We ran ωB97M-V//ωB97X-D3(BJ) on the gas-phase dissociation IrF(CO)3⁺ → Ir(CO)3 + F⁺ (remark: not checked against measurements) and found that its dissociation energy (T = 0 K) is 13.25 eV.

When the gas-phase dissociation AlH2(NEt2)⁺ → AlH2⁺ + NEt2 is calculated with ωB97M-V//ωB97X-D3(BJ) (remark: not checked against measurements), the dissociation energy (T = 0 K) is 3.11 eV.

We ran ωB97M-V//ωB97X-D3(BJ) on loss of Cl⁻ from gaseous AuCl(C2H4)⁻ to give Au(C2H4) (remark: not checked against measurements) and found that its dissociation energy (T = 0 K) is 1.70 eV.

When the gas-phase fragmentation reaction [Ru(CO)4(NH3)]⁺ → [CO]⁺ + Ru(CO)3(NH3) is calculated with ωB97M-V//ωB97X-D3(BJ) (remark: not checked against measurements), the dissociation energy (T = 0 K) is 8.68 eV.

We ran ωB97M-V//ωB97X-D3(BJ) on the gas-phase dissociation InH3⁺ (in loosely held pieces) → InH2⁺ + H (remark: not checked against measurements) and found that its dissociation energy (T = 0 K) is 0.07 eV.

When the gas-phase dissociation PtMe(cod)⁺ → PtMe⁺ + cod (cod: 1,5-cyclooctadiene) is calculated with ωB97M-V//ωB97X-D3(BJ) (remark: not checked against measurements; far from the other functionals; spin-contaminated; lacks the spin-orbit correction), the dissociation energy (T = 0 K) is 5.02 eV.

We ran ωB97M-V//ωB97X-D3(BJ) on loss of H⁻ from gaseous GaH3⁻ to give GaH2 (remark: not checked against measurements) and found that its dissociation energy (T = 0 K) is 2.89 eV.

We ran ωB97M-V//ωB97X-D3(BJ) on the gas-phase dissociation n-C3F7OCF=CF2⁺ → CF3CFCF2OCFCF2 + F⁺ (parent molecule: perfluoro(propyl vinyl ether)) (remark: not checked against measurements) and found that its dissociation energy (T = 0 K) is 13.05 eV.

We ran ωB97M-V//ωB97X-D3(BJ) on the gas-phase dissociation InCl2(NMe2)⁺ → InCl(NMe2) + Cl⁺ (remark: not checked against measurements) and found that its dissociation energy (T = 0 K) is 8.72 eV.

We ran ωB97M-V//ωB97X-D3(BJ) on CF2Br2⁺ → Br⁺ + CF2Br in the gas phase (remark: not checked against measurements) and found that its dissociation energy (T = 0 K) is 3.84 eV.

We ran ωB97M-V//ωB97X-D3(BJ) on loss of H⁻ from gaseous HONO⁻ to give NO2 (parent molecule: nitrous acid) (remark: not checked against measurements) and found that its dissociation energy (T = 0 K) is 2.92 eV.

When WF5(NCO)⁺ → F⁺ + WF4(NCO) in the gas phase is calculated with ωB97M-V//ωB97X-D3(BJ) (remark: not checked against measurements), the dissociation energy (T = 0 K) is 10.86 eV.

We ran ωB97M-V//ωB97X-D3(BJ) on the gas-phase dissociation CBr2I2⁺ (rearranged) → CBr2I⁺ + I (remark: not checked against measurements) and found that its dissociation energy (T = 0 K) is 0.12 eV.

We ran ωB97M-V//ωB97X-D3(BJ) on the gas-phase dissociation BCl(NMe2)2⁺ → B(NMe2)2⁺ + Cl (remark: not checked against measurements) and found that its dissociation energy (T = 0 K) is 2.16 eV.

When the gas-phase dissociation Co(CO)(NO)(CNMe)⁺ → Co(CO)(NO)⁺ + CNMe (CNMe: methyl isocyanide) is calculated with ωB97M-V//ωB97X-D3(BJ) (remark: not checked against measurements; spin-contaminated), the dissociation energy (T = 0 K) is 2.27 eV.

When the gas-phase dissociation Ru(iPrCp)2⁺ → Ru(iPrCp) + iPrCp⁺ (rearranged) is calculated with ωB97M-V//ωB97X-D3(BJ) (remark: not checked against measurements), the dissociation energy (T = 0 K) is 6.15 eV.